Calculated properties

* stannite Cu2ZnGeSe4 [I-42m], Al substituting for Cu, 1 in 10: r2SCAN energy of substitution 0.05 eV
* HfZrMoIr intermetallic [F4̄3m], (110)-oriented surface, slab thickness = 4.6 Å: HSEsol+SOC D(E) averaged from about 0.2 eV below to about 0.2 eV above E_F 0.718 states/eV per atom
* magnesium lead selenide Mg₃Pb₄Se₇ [C2/m]: r2SCAN formation enthalpy -0.95 eV atom⁻¹
* GeNaSb [P6₃mc]: r2SCAN (remark: doubtful: the gap is so narrow that the bands may be inverted) conduction-band effective mass 0.24 mₑ
* HgMgSeTe [Pmm2], neutral V_Hg, calculated in a cell of 32 atoms: r2SCAN avg. 1NN radial relaxation around the defect (+ outward, − inward) -0.214 Å, maximum change in position of a host atom 0.368 Å
* TiFeNiAl intermetallic [F4̄3m], neutral V_Al, calculated in a cell of 32 atoms: PBEsol D(E) averaged from about 0.4 eV below to about 0.4 eV above E_F 0.686 states/eV per atom, net spin magnetization integrated over the cell 0.000 Bohr magnetons, highest spin magnetic moment among all atomic sites 0.000 Bohr magnetons
* Au₃Cu₃Ga intermetallic [P6₃/m], (0001)-oriented surface, slab thickness = 6.7 Å: vdW-DF3-opt1 vacuum work function 5.24 eV
* CoS2O6F2 [P-3]: LDA+U net spin moment 0.27 μB per atom